formula	space group	functional	density of states at the Fermi level [per eV per atom]
tetragonal WCoPt2	No. 139	r2SCAN meta-GGA	0.80
trigonal TiTa3Mn8	No. 156	r2SCAN meta-GGA	0.74